## reaction Ni(Me-amd)2(g) + 3 chd(g) → Ni(s) + 3 C6H6(g) + 2 C2H4(g) + 4 HCN(g) + 6 H2(g), Me-amd: N,N'-dimethylacetamidinate, chd: 1,3-cyclohexadiene
r2SCAN+rVV10//rev-vdW-DF2 results
remark: this method missed its lab check, putting depositions too far uphill
electronic energy of reaction: 7.49 eV
ΔG at 200 °C with each gas at 1 bar: -1.29 eV
ΔG at 300 °C with each gas at 1 bar: -2.77 eV
ΔG at 400 °C with each gas at 1 bar: -4.26 eV

## bare (111)-oriented copper surface, Si atom (bonded to 2 F, and to 3 Cu of the surface) of intact adsorbed SiF2, coverage 1.14 × 10¹⁴ cm⁻²
RPBE ΔSCF on r2SCAN+rVV10 geometries results
remark: its lab check passed, but had no case like this
BE(Si 2p3/2) relative to the Fermi edge with single-line experimental calibration: 100.87 eV

## diamond cubic Si (Fd-3m, No. 227), substitutional S paired with a F interstitial (S_Si–F_i), charge 0, spin 1/2, about Cs symmetry, nucleus: Si with 1 S at 2.31 Å and 3 Si at 2.33 to 2.36 Å, 3.96 Å from the atom with the most spin
PBEsol on HSE06 geometries results
remark: probably depends on the cell's size; sensitive to the k-mesh; the isotropic part lacks core polarization
²⁹Si isotropic hf coupling (Axx + Ayy + Azz)/3: -4.68 MHz
²⁹Si anisotropic hyperfine parameter b (with A∥ = a + 2b): -4.62 MHz

## clean (-111)-oriented monoclinic HfO2 surface, N atom (in C2H6N; bonded to 2 C, and to Hf of the surface) of the adsorbed product of the step Ta(NMe2)5 → Ta(NMe2)4* + NMe2*, coverage 0.76 × 10¹⁴ cm⁻²
HSE06 ΔSCF on r2SCAN+rVV10 geometries results
remark: its lab check passed, but had no case like this; the product may have lower forms
EB(N 1s) (adsorbate-free surface E_vac = 0, calibrated to one experimental line): 402.18 eV